Compound  Symmetry  Case  Functional  Remark  Result
Ti2CN  I41/amd, no. 141  substitutional cadmium on the titanium site (Cd_Ti), ordered alloy  RPBE on r2SCAN geometries  not checked against measurements  solution energy (against bulk Cd and bulk Ti) 6.51 eV
Cl2 adsorbed on bare β-Si3N4(0001)  -  coverage 0.67 per nm², intact  r2SCAN+rVV10  the surface is metastable, as it has a lower form; at best metastable, as a reacted form is lower in r2SCAN+rVV10  net Bader charge on the adsorbate -0.25 e; vacuum level shift on adsorption 0.00 eV
the gas-phase protolysis TiH(CH3)Cl2 + H2 → TiH2(CH3)Cl + HCl  -  -  ωB97X-D3(BJ)  -  Ti-Cl distance (reacting bond in the first reactant) 2.18 Å; Ti-Cl Mayer bond order (reacting bond in the first reactant) 1.11; Hirshfeld charge on the Ti in the first reactant 0.47 e; H-H distance (reacting bond in the second reactant) 0.76 Å; H-H Mayer bond order (reacting bond in the second reactant) 1.00
amorphous indium-zinc oxide (1:5 In:Zn)  -  Zn atom (with a share of the trapped electrons; neighbours O at 1.95 and 1.97 Å; nearest metal Zn at 2.36 Å; 2.09 Å from the defect) at an O vacancy (charge 0; the missing O was bonded to 1 In and 3 Zn; nearest metals Zn at 1.6 Å, Zn at 2.1 Å, Zn at 2.3 Å, In at 2.6 Å and Zn at 3.3 Å)  LAK ΔSCF on r2SCAN geometries  not checked against measurements; a learned potential made the glass  core-level Zn 2p binding-energy shift (relative to its element's mean in the defect-free film) 0.52 eV